When a C atom (bonded to 2 H, N and C; one of 6 alike) of gaseous (tert-butylimido)tris(diethylamido)niobium (Nb(NtBu)(NEt2)3) (isolated molecule) is calculated with HSE06 ΔSCF on r2SCAN+rVV10 geometries (remark: its lab check passed, but lacked some of these elements), the C 1s binding energy (referenced to the vacuum level, calibrated to one measured line) is 290.78 eV and the shift in C 1s core ionisation energy relative to carbon attached to 4 H in CH4 gas is -0.06 eV.
When the initial uptake of dichlorobis(cyclopentadienyl)hafnium after the inhibitor acetylacetone (enol) (100 Pa; a full layer wherever it stays) on bare Ru(0001) versus amorphous HfO2 with 6.7 OH per nm² (precursor at 10 Pa) is calculated with transition-state theory on r2SCAN+rVV10 (no better than guessing on published processes) (remark: this method missed its lab check on sticking probabilities; first steps on ideal surfaces, not a film's selectivity; one patch of a glass that a learned potential made; this approach missed its lab check on selectivity; uptake on HfO2 is rough; uptake on Ru(0001) is rough), the log10[uptake rate on Ru(0001) / uptake rate on HfO2] at 150 °C is 16.5 and the log10[uptake rate on Ru(0001) / uptake rate on HfO2] at 250 °C is 12.9.
We ran rev-vdW-DF2 on the reaction BCl3* → BCl2* + Cl* on Rh(111) and found that its TS B···Cl distance (bond cleavage) is 2.21 angstrom, its magnitude of the imaginary frequency at the transition state in the rigid-slab approximation is 169 1/cm, its net Bader charge of the adsorbate at the transition state is -0.29 e and its ZPVE correction to the forward barrier height is -0.02 eV.
When the Σ49 (9-14)[11-2] symmetric tilt grain boundary in bcc Nb is calculated with r²SCAN (remark: not checked against measurements; a lower structure may exist; may depend on the cell's size), the work of separation W_sep to relaxed, clean crystal surfaces is 3.57 J m-2.
When the Au interstitial in m-hafnium dioxide (spin state with total moment 0 μB for defect charge +1 and 1 μB for defect charge 0) is calculated with HISS (remark: one charge is never the lowest (negative U); such barriers missed their lab check, and real ones can be far lower), the Marcus barrier for electron capture in charge state +1 is 0.04 eV.
We ran PBEsol ΔSCF on r2SCAN+rVV10 geometries on a C atom (in CH3In; bonded to 3 H and In) of reacted InMe3 (split into CH3In (on Si) and 2 × CH3 (on Si)) on dimerized Si(100) (2×1) with a monolayer of H, one on each dimer atom (adsorbate coverage of 0.85 per nm²) (remark: not checked against measurements; other products may be lower) and found that its EB(C 1s) − EB(C 1s, C bonded to 3 H and In in gas-phase InMe3) is -1.10 eV.
When an O vacancy near the interface of amorphous Al2O3 on amorphous InGa3Zn2O8 (0.3 Å into the amorphous InGa3Zn2O8 from interface 1, total charge 0, reaction: the O vacancy + H2 → 2 H on its cations) is calculated with RPBE + transition-state theory with a kT/h prefactor (remark: one path at one site in one model; the products have a lower arrangement; not checked against measurements), the common logarithm of the zero-point-corrected back-reaction rate in s⁻¹ at 125 °C is 6.9 and the common logarithm of the zero-point-corrected back-reaction rate in s⁻¹ at 400 °C is 9.6.
When a free-standing (111) slab of monoclinic (P21/c) Hf0.5Zr0.5O2 with 5 cation layers (layered Hf/Zr ordering, 4 adsorbed HF per face, 49 Å² surface cell) is calculated with one-shot HSE06 on r2SCAN+rVV10 orbitals and geometries (remark: not checked against measurements; sensitive to the arrangement of H), the shift in bulk-based ionization potential from the bare-slab value (averaged over both surfaces) is 0.26 eV.
When a surface O atom (bonded to Al, and to Si of the adsorbate; 1.0 Å above the adsorbate-free surface's top heavy atom) beside reacted SiHCl3 (split into Cl2HSi (on Al and O) and Cl (on Al)) on pristine α-Al2O3(0001) (adsorbate coverage of 0.73 per nm²) is calculated with HSE06 ΔSCF on r2SCAN+rVV10 geometries (remark: its lab check passed, but had no case like this; other products may be lower), the O 1s binding energy (referenced to the vacuum level of the adsorbate-free surface, calibrated to one measured line) is 536.74 eV and the O 1s binding energy shift relative to the substrate peak is 1.50 eV.
We ran r²SCAN on an In atom (bonded to 7 O; 3.51 Å from the defect) at an O vacancy holding two H (charge 0; as two H on metals; the missing O was bonded to 4 In; nearest metals In at 2.1 Å, In at 2.4 Å, In at 2.7 Å, In at 2.8 Å and In at 3.5 Å) in a-In2O3 (remark: not checked against measurements; a learned potential made the glass; includes a lasting rearrangement of the glass; with the core hole its sign may differ) and found that its initial-state indium 1s core-electron binding energy minus its mean value in the film without defects is 0.13 eV and its ΔEB(In 1s, initial state) with respect to the same site in the defect-free cell is -0.08 eV.
We ran r2SCAN+rVV10//rev-vdW-DF2 on the reaction CH2* + O* → CH* + OH* on Ir(111) (remark: the same calculation in rev-vdW-DF2 missed its lab check) and found that its Ea relative to separately adsorbed reactants is 1.45 eV.
When the reaction Si-Si + H2 → Si-H + H-Si of one molecule with one Si-Si bond in hydrogenated amorphous Si network (H12Si108) in which 10% of the atoms are H (attack on Si bonded to 4 Si at one representative 2.36 Å bond, displacing Si bonded to 4 Si at 88°, 102° and 111° to the breaking bond) is calculated with r2SCAN+rVV10 (remark: barely checked against measurements; a learned potential made the glass; other bonds change too; probably about 0.2 eV too low, to judge by coupled cluster on molecules), the energy barrier relative to the most stable pre-reaction complex at the bond is 1.55 eV.
We ran r2SCAN+rVV10 on the reaction O-H* + Ta(NtBu)(NEt2)3 → O-Ta(NtBu)(NEt2)2* + HNEt2 (first ligand exchange) on hydroxylated hexagonal La2O3(0001) at a coverage of 10.0 OH per nm² (lateral cell area of 1.20 nm²) (remark: this method missed its lab check on barriers; crowded by its periodic images) and found that its activation energy from the adsorbed state is 0.32 eV, its transition-state energy relative to the separated reactants is -1.28 eV and its reverse activation energy from the adsorbed products is 0.17 eV.
When an O atom (bonded to 1 In and 3 Zn; 3.15 Å from the defect) at interstitial H (charge -1; as a hydroxyl; nearest metals In at 2.5 Å, Ga at 2.5 Å, Ga at 2.6 Å, Zn at 2.6 Å and In at 3.1 Å) in amorphous InGaZnO4 of low density (5.53 g/cm³) is calculated with r²SCAN (remark: not checked against measurements; a learned potential made the glass; metals trap two of the electrons, and in HSE06 such forms are almost never as stable as charge +1; includes a lasting rearrangement of the glass; without the cell's charged background, about 0.2 eV higher per unit of positive charge; with the core hole its sign may differ), the initial-state oxygen 1s core-electron binding energy minus its mean value in the film without defects is 0.06 eV and the ΔEB(O 1s, initial state) with respect to the same site in the defect-free cell is -0.36 eV.
When N_i diffusion in Ru (ruthenium metal) [P63/mmc] (in the direction of most rapid transport, [001]) is calculated with r2SCAN + harmonic transition-state theory (remark: this method missed its lab check on diffusivities), the log10 of the diffusion coefficient in m²/s at 100 °C is -20.3, the log10 of the diffusion coefficient in m²/s at 400 °C is -14.2, the log10 of the diffusion coefficient in m²/s at 800 °C is -11.3, the Arrhenius activation energy Ea of diffusion at 400 °C is 1.02 eV and the common logarithm of the diffusion frequency factor D₀ in m²/s at 400 °C is -6.5.
We ran ωB97X-D3(BJ) on an intermediate of the gas-phase ligand exchange Ni(tmeda)Cl2 + AlH3 → NiH(tmeda)Cl + AlH2Cl (triplet, with both the old and the new bonds; tmeda: tetramethylethylenediamine) and found that its ΔS(298 K, 1 bar) relative to separated reactants is -157.3 J/(mol K), its r(Ni–Al) for the extra bond linking the two reactants is 2.77 angstrom, its MBO(Ni–Al) for the additional bond between reactants 1 and 2 is 0.22, its sum of Hirshfeld charges on the atoms of the first reactant is 0.19 e and its excess of spin-up over spin-down electrons on the first reactant's atoms is 1.93.
When the formation of Si(OH)3(OP(O)(OH)2) and SiH3(OH) from H3PO4 and Si(OH)3(OSiH3) in water (in pure water, 1 M undissociated molecules, continuum solvation only) is calculated with DLPNO-CCSD(T)/CBS//B3LYP-D4 plus ωB97M-V/SMD solvation (remark: checked against only a few measurements), the ΔrG(25 °C) is 12.9 kJ/mol.
When aniline adsorbed on pristine Ta(110) (cell footprint 1.23 nm², gas pressure set to 10 Pa) is calculated with transition-state theory on r2SCAN+rVV10, the log10 of the equilibrium fractional coverage by the intact molecule at 250 °C, ignoring reactions is 0.0.
We ran r²SCAN on bcc Mo Σ3 (111)[1-10] symmetric tilt grain boundary containing Ag solute (Mo-site substitution at the loosest site, GB area per solute 0.69 nm²) (remark: this method missed its lab check) and found that its E_seg vs. substitutional solute in bulk Mo (E_seg < 0: segregation favored) is -1.32 eV.
When interstitial O in amorphous In-Ga-Zn oxide (In:Ga:Zn = 2:1:1) (at a site where it rests at charge 0 as a peroxide ion, with O bonded to Ga at 2.09 Å, In at 2.29 Å, and O bonded to In at 2.18 Å, In at 2.19 Å) is calculated with HSE06 (remark: a learned potential made the glass; not checked against measurements, and a related check on crystals missed; a single hole may be bound too weakly; one site in one model), the effective two-electron correlation energy (U_eff) is -0.56 eV.
We ran transition-state theory on r2SCAN+rVV10 on MoCl5 adsorbed on a full inhibitor layer of diethyl disulfide (bound by Et2S2 → 2 C2H5S*; 2.7 per nm²) on bare W(110) (1.48 nm² cell) (remark: not checked against measurements; the inhibitors move aside, over an unknown barrier; with estimated vibrations) and found that its Arrhenius activation energy for molecular desorption (400 °C) is 3.87 eV, its log10 of the prefactor of molecular desorption in s⁻¹ at 400 °C is 18.7, its log10 of the molecular desorption rate constant in s⁻¹ at 250 °C is -18.7, its log10 of the molecular desorption rate constant in s⁻¹ at 400 °C is -10.3 and its log10 of the molecular desorption rate constant in s⁻¹ at 550 °C is -5.0.
We ran HSE06 + Boltzmann transport with a constant mean free path on Pd2In intermetallic [Pnma] (r2SCAN-relaxed structure, b < a < c) (remark: not checked against measurements) and found that its relative resistivity change in a transverse magnetic field (orbital effect, averaged over three axes, B times mean free path of 100 T nm) is 2.8 %, its relative resistivity change in a transverse magnetic field (orbital effect, averaged over three axes, B times mean free path of 1000 T nm) is 53 %, its longitudinal orbital magnetoresistance Δρ/ρ at Bℓ = 100 T nm, averaged over three axes is 2.0 % and its longitudinal orbital magnetoresistance Δρ/ρ at Bℓ = 1000 T nm, averaged over three axes is 33 %.
We ran rev-vdW-DF2//r2SCAN+rVV10 on the etch reaction MnCl2(s) + CO(g) → MnCl2(CO)(g) of bulk MnCl2 [R-3m] (remark: only r2SCAN+rVV10 has a lab check's verdict) and found that its overall reaction energy, normalised to the number of atoms removed is 1.53 eV.
When Gd/Nb co-substituted ZrO2 (monoclinic, P21/c) with cation fractions of 6.25% and 6.25%, respectively (stress-free, Zr28Gd2Nb2O64 SQS supercell, one configuration) is calculated with r2SCAN+rVV10, the mass density is 6.010 g/cc and the effective polar phonon frequency is 338 1/cm.